Calculated properties

| crystal | symmetry | theory | result |
|---|---|---|---|
| Co3SrO6 | C222_1, #20 | r2SCAN+U | magnetization M 0.00 μB/atom |
| S5O4 | P1, #1 | rev-vdW-DF2 | ρ 2.46 g cm⁻³ |